First-principles data

1. BiGaO3 (Pmc21): DFT-HSE06 calculated band gap 3.5 eV
2. triclinic Mo6Sr8O21 (P1, No. 1): DFT-r2SCAN calculated band gap 0.0 eV
3. orthorhombic SnCo3Si (Pmc21, No. 26): DFT-r2SCAN calculated band gap 0.0 eV
4. tP4-B2CO: DFT-HSE06 calculated band gap 2.9 eV
5. triclinic magnesium pyroborate (P-1, No. 2): DFT-r2SCAN calculated band gap 6.1 eV
6. monoclinic Mn5Sc2 (Cm, No. 8): DFT-r2SCAN calculated band gap 0.0 eV
7. rhombohedral Zn2Ni2O5 (R-3m, No. 166): r2SCAN+U calculated band gap 1.8 eV
8. monoclinic MoRuScO6 (P21/c, No. 14): DFT-r2SCAN calculated band gap 0.1 eV
9. ScKr2F7 (P4mm): DFT-HSE06 calculated band gap 4.6 eV
10. Cs2PtH6 (Fm-3m): DFT-HSE06 calculated band gap 4.9 eV
11. trigonal LiRbCl2 (P3121, No. 152): PBE0 calculated band gap 7.2 eV
12. monoclinic Ga2SrGeSiO8 (C2/c, No. 15): GW (G₀W₀@r2SCAN) calculated band gap 6.6 eV
13. tetragonal Pt8Fe2MnCrMo4 (P4/mmm, No. 123): DFT-r2SCAN calculated band gap 0.0 eV
14. Ba3LaMo3O12 (P-1): r2SCAN+U calculated band gap 1.4 eV
15. monoclinic Sr3O6S (P21/m, No. 11): DFT-r2SCAN calculated band gap 3.5 eV
16. FeNbO2F4 (Cmmm): r2SCAN+U+rVV10 calculated band gap 3.1 eV